Computed values

Formula	Symmetry	Case	Theory	Formation energy from the elements [eV/atom]	lab value
triclinic Sr₁₆Ge₇RuO₃₂	P1	-	r2SCANh	-2.67	-
Mg7NiMo16O32	C2	-	r2SCAN+U	-2.17	-
monoclinic Au₃Sr₂Si	Cm	-	DFT (r2SCAN)	-0.72	-
SrTiGeO5	P21/c	-	r2SCAN+rVV10	-2.92	-
tetragonal ZnHf₂	I4/mmm	-	DFT (r2SCAN)	-0.20	-
orthorhombic Ti₂NiO₅	Cmcm	-	DFT (r2SCAN)	-2.76	-
Ca3ZnMnO6	R-3c	-	r2SCAN+rVV10	-2.75	-
rhombohedral Dy₂SbSe	R3̄m	-	r2SCAN+rVV10	-1.73	-
monoclinic LiGeSbTe₃	Cm	-	r2SCAN+rVV10	-0.34	-
orthorhombic Rb₃As₂Cl₉	Pnma	-	r2SCAN+rVV10	-1.55	-
rhombohedral Zn₁₅Ba₂Li₂	R3̄m	-	r2SCAN+rVV10	-0.18	-
LaPd5Si3	Cmcm	-	DFT (r2SCAN)	-0.81	-
CuAlGeSe4	I-4	-	DFT (r2SCAN)	-0.57	-
wollastonite-1A (monocalcium silicate)	-	-	hybrid DFT (HSE06)	-3.14	formation enthalpy = -1631 kJ/mol (wollastonite, 298.15 K)
monoclinic Ni₅Ge₃	C2/c	-	DFT (r2SCAN)	-0.27	-
Y3Fe2Ru4	P-1	-	r2SCAN+rVV10	-0.24	-
tetragonal In₃RhSc₄	P4/mmm	-	DFT (r2SCAN)	-0.67	-
cubic aluminium nitride	F4̄3m	-	r2SCAN+rVV10	-1.65	AlN (P63mc): formation enthalpy = -318 kJ/mol, or -1.648 eV/atom (298.15 K)
tetragonal TlMg₈	I4/mmm	-	DFT (r2SCAN)	-0.01	-
rhombohedral Ga₃Ni₄Si	R3	-	DFT (r2SCAN)	-0.43	-
HfCoSn	F-43m	no spin	DFT (r2SCAN)	-0.32	-
monoclinic Ga₁₁CrNb₁₈	C2	-	DFT (r2SCAN)	-0.36	-
γ-pentaniobium trisilicide	-	-	DFT (PBEsol)	-0.64	Nb5Si3 (tetragonal, I4/mcm): formation enthalpy = -451.9 kJ/mol (298 K)
rhombohedral Ni₉Ti₂Zr	R3̄m	-	DFT (r2SCAN)	-0.44	-
orthorhombic Zr₈Cr₈Ag₇NaS₃₂	Fmm2	-	DFT (r2SCAN)	-1.22	-
MnPt6Sb	P4/mmm	-	DFT (r2SCAN)	-0.36	-
hexagonal Zr₂GeTe	P6₃/mmc	-	r2SCAN+rVV10	-1.04	-
π-Al₉FeMg₃Si₅	-	-	DFT (r2SCAN)	-0.07	-
orthorhombic BiZr₅	Cmmm	-	DFT (r2SCAN)	-0.16	-
triclinic MnLiSi₂O₆	P1̄	-	r2SCAN+U	-2.74	-
cubic perovskite CaSnO3	Pm-3m	no spin	DFT (r2SCAN)	-2.33	-
Sr5Ta4O15	P-3c1	-	DFT (r2SCAN)	-3.31	-